Computed values

compound, space group, case, theory, remark, result
monoclinic C9H10AgNO2, "P2_1, No. 4", "(012) surface, H (out of CNH3) termination above H, C (out of CH2), C, 2 H, H (out of CH4), C, OH, ONH, half a plane of C, Ag2C2 (out of Ag2C3H2), C2O, CH, CNH2 (out of CNH3) and 2 H, from the bulk band edges", HSE06 hybrid DFT, -, EA 1.07 eV
hexagonal Bi3(TeO6)(BO3), "P6_3, No. 173", Co_{Te}, r²SCAN with HSE06 band edges, further charges may be stable, transition level ε(-/2-) measured from the VBM 1.31 eV; transition level ε(-/2-) measured down from the CBM 2.72 eV; transition level ε(2-/3-) measured from the VBM 2.05 eV; transition level ε(2-/3-) measured down from the CBM 1.98 eV; transition level ε(3-/4-) measured from the VBM 3.25 eV; transition level ε(3-/4-) measured down from the CBM 0.78 eV
monoclinic AlNbO4, -, "(100) surface, O termination above Nb", r2SCAN meta-GGA, -, occupied surface-state energy relative to the VBM 0.78 eV; azimuthally averaged tensile surface stress -0.1 N/m
MgO, Fm-3m, B on Mg's site next to Ga on Mg's site, HSE06 hybrid DFT, B_Mg–Ga_Mg(-2) has rearranged away from the named sites, transition level ε(0/2-) measured from the VBM 5.81 eV; transition level ε(0/2-) measured down from the CBM 0.73 eV